First-principles data

Ca2TiGeO6 in C2/m | HSE | volume: 10.7 Å³ per atom
NbTe2IBr5 in P-1 | r2SCAN+rVV10 | volume: 33.4 Å³ per atom